First-principles data

Compound; Space group; System; Theory; Remark; Result
Ga6P3AsSb2; P3m1; -; PET-MAD-S 1.6 (machine-learned potential); -; bulk modulus B 64 GPa
LaMn2Si2N; Cmmm; -; PBEsol; -; "electronic density of states near the Fermi level (within about 0.4 eV) 0.695 states/eV per atom; largest local magnetic moment (spin contribution) 1.858 μB"
Rh4Co5Ni; No. 187; +1% uniaxial strain along [11-20]; PBEsol; -; "cell length a 2.587 Å; unit cell dimension c 20.41 Å; ρ_calc 10.66 g/cm3; mean nearest-neighbor separation 2.478 Å; shortest center-to-vertex distance in the Ni coordination polyhedron 2.436 Å; longest Ni–X distance (X = first-shell neighbor) 2.613 Å"
Zn3CuSe4; No. 215; -; PBEsol; without LO-TO splitting; maximum zone-center phonon frequency (no LO-TO splitting) 219 cm⁻¹
CuCAsS; No. 160; -; mBEEF; -; heat of formation 0.68 eV per atom
BaSrHf2O6; No. 160; -; SevenNet-0 (machine-learned potential); without LO-TO splitting; maximum zone-center phonon frequency (no LO-TO splitting) 809 cm⁻¹
B3 MgTe; -; +1% biaxial strain in the (110) plane, other dimensions held; WC; -; "elastic strain energy 1.695 meV atom⁻¹; ⟨σ∥⟩ (tension positive) 0.776 GPa"
ScCu2Ni2In; P-4m2; -; PET-OMat-S (machine-learned potential); without LO-TO splitting; maximum zone-center phonon frequency (no LO-TO splitting) 315 cm⁻¹
Ga2AlPAs2; Imm2; -3% biaxial strain in the (010) plane; GFN1-xTB (tight binding); -; volume per atom 21.9 A^3/atom
C2H7N3O2; No. 2; at 1 GPa; MS1; doubtful; hole effective mass (harmonic mean over directions) 3.346 m_e
Ga2Al5P4As3; No. 160; +1% biaxial strain in the (10-10) plane; HSE06; -; computed band gap 1.81 eV
W2MnPtNi2; P4mm; -; PBEsol; not the ground state; "stiffness matrix element C13 189.2 GPa; stiffness matrix element C33 367.2 GPa; stiffness matrix element C44 126.8 GPa; largest local magnetic moment (spin contribution) 2.218 μB; Poisson's ratio (Voigt–Reuss–Hill average) 0.336; longitudinal wave velocity of the polycrystalline aggregate 5.004 km s⁻¹"